formula & symmetry & system & method & mean distance to the nearest neighbour [Å] & shortest distance from O to its first shell of neighbours [Å] & longest distance from O to its first shell of neighbours [Å] \\
\hline
scandium indium oxide ScInO3 & R3c, rhombohedral & biaxially strained by +2% in the (0001) plane, cell otherwise fixed & PBEsol & 2.103 & 2.089 & 2.296 \\